compound, space group, system, functional, remark, result, experimental value
Sr2MnO4, I4/mmm, "(001) surface, 12.5 Å film", MACE-MPA-0 (machine-learned potential), not the ground state, surface formation energy 0.5 J m⁻², -
fcc Rh, -, "(111) facet, film 6.5 angstroms in thickness", PBEsol, -, average nearest-neighbor distance 2.630 Å; separation of the film's two opposite outermost atomic planes 4.258 Å; shortest nearest-neighbor distance 2.630 Å, -
YNbO4, "P2/c, #13", "(001) facet, film 13.1 angstroms in thickness", PBE0@PBE, -, electron affinity (EA) 2.7 eV, -
PbGeSSe, "Pmn21, #31", "(100) facet, film 10.2 angstroms in thickness", HSE06, -, theoretical band gap Eg 0.9 eV, -
HfTiGe2Si2, "F222, #22", "(110) facet, film 8.6 angstroms in thickness", LDA, -, electronic density of states near the Fermi level (within about 0.2 eV) 0.540 states/eV per atom, -
VO2(R), -, "(100) facet, film 4.5 angstroms in thickness", LDA, -, work function φ 5.7 eV, VO2 (P21/c): work function 4.81 eV
BiSbSeTe2, "Cm, #8", -, PET-MAD-S 1.6 (machine-learned potential), -, K0 20 GPa, -
InSbSeTe2, "R3m, #160", "free-standing 2D crystal, 2 layers thick", PBE+D3(BJ), -, cleavage energy Ecl 0.5 J m⁻², -
SrAg2Si2, I4/mmm, "(100) surface, 6.6 Å film", SevenNet-0 (machine-learned potential), -, surface formation energy 0.7 J m⁻², -
Ta3VSe8, C2/m, "sheet, 1 layer", PBE+D3(BJ), -, net magnetization 0.1 μB per atom, -
Cu2GeSe3, "Cc, #9", "(010) facet, film 5.9 angstroms in thickness", LDA, -, work function φ 5.4 eV, -
CoNi2Si6, "P-3m1, #164", -, MACE-MPA-0 (machine-learned potential), -, cell volume per atom 13 Å^3/atom, -
NiPt, "P-6m2, #187", "(11-20) facet, film 6.7 angstroms in thickness", PBEsol, -, work function φ 5.0 eV, -
ordered Si0.5Ge0.25Sn0.25, "R3m, #160", "Ga_Sn, 1 of 7 replaced", LAK, doubtful, substitutional energy -0.2 eV, -
InGaAl2Sb4, I-42m, -, SevenNet-0 (machine-learned potential), -, longitudinal sound speed in the polycrystalline material 3.623 km/s; transverse elastic wave velocity in the polycrystal 1.752 km/s; Debye temperature ΘD from the average sound velocity 185.2 K, -
TaMoS4, "P-6m2, #187", "Cl_S (next to 3 Ta), 1 of 16 replaced", rev-vdW-DF2, -, electronic density of states near the Fermi level (within about 0.4 eV) 0.247 states/eV per atom, -
CoAl, "R-3m, #166", "(10-11) facet, film 7.0 angstroms in thickness", CHGNet 0.3.0 (machine-learned potential), -, surface formation energy 1.1 J m⁻², -
V2ZnAl, "P4/mmm, #123", "(110) facet, film 9.1 angstroms in thickness", PW91, -, work function φ 4.1 eV, -
TaMoN2, "P-6, #174", "Nb_Ta (6-fold site), 11.1% Nb doping", r2SCAN, -, electronic density of states near the Fermi level (within about 0.4 eV) 0.500 states/eV per atom, -
HfTiC, "Cmmm, #65", -, MACE-MPA-0 (machine-learned potential), without LO-TO splitting, maximum zone-center phonon frequency (no LO-TO splitting) 524 cm^-1, -
TlSe, "I4/mcm, #140", "(101) facet, film 10.3 angstroms in thickness", PET-OMAD-S (machine-learned potential), -, surface formation energy 0.3 J m⁻², -
CdZn5S6, "P3m1, #156", -, PBEsol, -, theoretical maximum bandgap in the neighbourhood of the Fermi energy 1.566 eV; theoretical electronic gap between occupied and empty levels 1.566 eV, -
As2STe2, "Cm, #8", "(010) facet, film 5.9 angstroms in thickness", PBEsol, -, average nearest-neighbor distance 2.458 Å; separation of the film's two opposite outermost atomic planes 4.149 Å; shortest nearest-neighbor distance 2.242 Å, -
MoW3S4Se4, -, free-standing 2D crystal, PBEsol, doubtful, electron affinity (EA) 4.1 eV, -